Simulation summary

Q: What does GLLB-SC give for Na2YAuCl6 (space group Fm-3m)?
A: The CBM effective mass is 0.48 m_e.

Q: What does PBEsol give for Ge5Si7 (space group No. 8) (+0.5% biaxial strain in the (001) plane)?
A: The CBM effective mass is 0.27 m_e.

Q: What does r2SCAN give for La4Y2O9 (space group No. 12) (at 15 GPa)?
A: The CBM effective mass is 1.09 m_e.

Q: What does LDA give for InFe3O6 (space group No. 146) (remark: doubtful)?
A: The CBM effective mass is 3.94 m_e.

Task: estimate the r2SCAN result for cubic calcium hafnium oxide.
Answer: CBM effective mass 0.52 m_e

Task: estimate the PBE+D3(BJ) result for ordered MoS0.5Se1.5 (space group No. 156) (-1% biaxial strain in the (0001) plane).
Answer: CBM effective mass 0.50 m_e

Task: estimate the PBEsol result for Y6ScInN8 (space group C2/m).
Answer: CBM effective mass 0.26 m_e

Q: What does WC give for PbHgSSe (space group R3m)?
A: The CBM effective mass is 0.29 m_e.

Task: estimate the LDA result for low quartz (silicon(IV) oxide) (at 1.5 GPa).
Answer: CBM effective mass 0.49 m_e
Experimentally, SiO2 (amorphous) has an electron mass of 0.5 m_e (film, tunnelling effective mass, thermally grown thin oxide, Fowler-Nordheim tunnelling).

Q: What does PBEsol give for MgZnAl4O8 (space group F-43m) (-0.75% biaxial strain in the (111) plane)?
A: The CBM effective mass is 0.36 m_e.

Q: What does PBE give for In3Ga2AlN6 (space group No. 8)?
A: The CBM effective mass is 0.08 m_e.

Q: What does PBE+D3(BJ) give for TiSnS4 (space group No. 156) (-0.75% uniaxial strain along [11-20]) (remark: doubtful)?
A: The CBM effective mass is 0.74 m_e.

Q: What does PBE give for ordered GeS0.4Se0.2Te0.4 (space group No. 107)?
A: The CBM effective mass is 0.20 m_e.

Task: estimate the PBEsol result for cubic PbHfO3 (space group Pm-3m).
Answer: CBM effective mass 0.26 m_e

Q: What does vdW-DF-cx give for CsGeBrI2 (space group No. 25)?
A: The CBM effective mass is 0.18 m_e.

Q: What does PBEsol give for MgCN2 (space group R-3m)?
A: The CBM effective mass is 0.95 m_e.

Q: What does PBEsol give for Ba2BiNbO6 (space group No. 25) (remark: doubtful)?
A: The CBM effective mass is 2.92 m_e.

Task: estimate the PBEsol+U result for ZnV2P4O14 (space group No. 2) (remark: doubtful).
Answer: CBM effective mass 4.39 m_e

Task: estimate the PBE result for Li2NiZrO4 (space group No. 12) (-0.8% uniaxial strain along [010]) (remark: doubtful).
Answer: CBM effective mass 2.49 m_e

Task: estimate the PBE result for Pb6HgZnSe8 (space group P2/m) (-2.4% biaxial strain in the (001) plane).
Answer: CBM effective mass 0.19 m_e

Q: What does PBEsol give for a two-dimensional crystal of diantimony triselenide?
A: The CBM effective mass is 0.12 m_e.

Q: What does WC give for BAs (space group F-43m) (on the lattice of BP)?
A: The CBM effective mass is 0.28 m_e.

Q: What does PBEsol give for ruthenium(IV) sulfide (space group No. 205) (on the lattice of RuSe2)?
A: The CBM effective mass is 0.41 m_e.

Q: What does PBE give for SbTaF8 (space group C2/m) (remark: doubtful)?
A: The CBM effective mass is 3.40 m_e.

Q: What does LDA+SOC give for ScGe2SbS5 (space group No. 156)?
A: The CBM effective mass is 0.27 m_e.

Q: What does LDA give for Al3Ta3N8 (space group No. 174) (at 10 GPa)?
A: The CBM effective mass is 0.79 m_e.

Task: estimate the GFN1-xTB (tight binding) result for ordered Ge0.1Si0.9 (space group No. 119) (-0.8% uniaxial strain along [100]) (remark: doubtful).
Answer: CBM effective mass 0.35 m_e

Q: What does PBEsol give for yttrium oxyselenide (space group No. 164) (+1% uniaxial strain along [0001])?
A: The CBM effective mass is 0.61 m_e.

Q: What does PBE give for Ba2TiSnO6 (space group P4/mmm) (-1% biaxial strain in the (110) plane) (remark: doubtful)?
A: The CBM effective mass is 0.42 m_e.

Task: estimate the PBEsol result for ordered Cd0.25Mg0.5Zn0.25O (space group No. 6) (+2.25% shear strain between [010] and [001]).
Answer: CBM effective mass 0.24 m_e

Task: estimate the LDA result for wurtzite magnesium monoxide (+3.6% shear strain between [1-100] and [0001]).
Answer: CBM effective mass 0.34 m_e

Q: What does PBE give for Mg4GeHfO8 (space group No. 156)?
A: The CBM effective mass is 0.42 m_e.